First-principles data

crystal, symmetry, method, incompressibility [GPa]
TiMo2In2C2, P3m1, DFT-r2SCAN, 151